DFT results

TiVCo6N2 (Fm-3m); WC (remark: doubtful: it includes the strain energy of another functional's geometry); alloy formation enthalpy from the Pm-3m parent compounds VCo3N and TiCo3N -2.541 meV per atom